First-principles data

Formula, Symmetry, Case, Method, Remark, Result
SnB₄S₇, Pmn2₁, "(0 1 0) face, top layer Sn, then B₂S₂, from the bulk band edges", HSE06, -, E_vac − E_VBM 5.1 eV
TaBO4, I41/amd, "(112) surface, ending in O over O and TaB", r2SCAN, -, Δz of surface O (positive away from the slab center) -0.03 angstrom
SnLu₃C, Pm3̄m, "(1 1 0) face, top layer a half-occupied layer of Lu, then LuSnC", r2SCAN, -, work function Φ 2.9 eV
BiNbTi₂, P4/mmm, "(1 0 0) face, top layer a half-occupied layer of Ti, then NbBi", r2SCAN, -, direction-averaged surface stress (tensile positive) 0.3 N/m
Sn₃TiO₈, Immm, "Dy dopant on a Sn site, crystallographic site 2b, atomic coordinates (0, 0.5, 0.5)", HSE06, further charges may be stable; 4f levels left out, (+/0) thermodynamic transition level above the valence band edge 0.05 eV; (+/0) thermodynamic transition level below the conduction band edge 3.73 eV; (0/−) thermodynamic transition level above the valence band edge 0.42 eV; (0/−) thermodynamic transition level below the conduction band edge 3.37 eV
hafnium silicate (HfSiO₄), I4₁/amd, Al–Al complex (Al_Si–Al_Si), HSE06, shallow levels aren't counted, lowest charge at which the defect is stable -2 e
chalcostibite copper antimony disulfide, -, H interstitial, r²SCAN+rVV10 with HSE06 band edges, -, (+/−) thermodynamic transition level above the valence band edge 1.06 eV; (+/−) thermodynamic transition level below the conduction band edge 0.56 eV
InLaSrO₄, Pca2₁, vacant Sr site, HSE06, further charges may be stable, (3+/2+) thermodynamic transition level above the valence band edge 0.82 eV; (3+/2+) thermodynamic transition level below the conduction band edge 3.49 eV; (2+/2−) thermodynamic transition level above the valence band edge 0.94 eV; (2+/2−) thermodynamic transition level below the conduction band edge 3.36 eV